C10H12CuN6S2 (space group P2_1/c, no. 14) by r2SCAN+rVV10 -> electron effective mass 23.00 electron masses